When the reaction chd* → cyclo[CH2CHCHCHCHCH]* + H* on Mo(110) precovered with 1.1 PhMe per nm² (1.75 nm² cell, chd: 1,3-cyclohexadiene) is calculated with rev-vdW-DF2, the transition-state C–H bond length for the bond being broken is 1.48 Å, the TS imaginary mode frequency with a frozen slab (absolute value) is 847 1/cm, the net Bader charge of the adsorbate at the transition state is -1.04 e and the ΔZPE‡ (forward) is -0.10 eV.

We ran rev-vdW-DF2 on the reaction CHCCHCHCHCC* + O* → CCCHCHCHCC* + OH* on Rh(100) and found that its transition-state C–H bond length for the bond being broken is 1.37 Å, its H–O distance in the transition state, forming bond is 1.35 Å, its TS imaginary mode frequency with a frozen slab (absolute value) is 1704 1/cm, its net Bader charge of the adsorbate at the transition state is -1.45 e and its ΔZPE‡ (forward) is -0.13 eV.

We ran rev-vdW-DF2 on the elementary step cyclo[CCH(O)CH$_{2}$CH$_{2}$CHCHCH$_{2}$CH$_{2}$]* → cyclo[CCH(O)CH$_{2}$CH$_{2}$CCHCH$_{2}$CH$_{2}$]* + H* on the Ir(100) surface and found that its transition-state C–H bond length for the bond being broken is 1.50 Å, its TS imaginary mode frequency with a frozen slab (absolute value) is 698 1/cm, its net Bader charge of the adsorbate at the transition state is -0.74 e and its ΔZPE‡ (forward) is -0.09 eV.

When the reaction Ni(tmeda)* → Ni(CH3N(CH3)CH2CHN(CH3)CH3)* + H* on Ni/Si-terminated NiSi(010) (axes b < a < c) (tmeda: tetramethylethylenediamine) is calculated with rev-vdW-DF2 (remark: the barrier may be too low, as DFT didn't follow the whole path; the barrier may be far too high, as the path may not begin at the reactant's lowest pose), the transition-state C–H bond length for the bond being broken is 1.88 Å, the TS imaginary mode frequency with a frozen slab (absolute value) is 395 1/cm, the net Bader charge of the adsorbate at the transition state is 0.13 e and the ΔZPE‡ (forward) is -0.23 eV.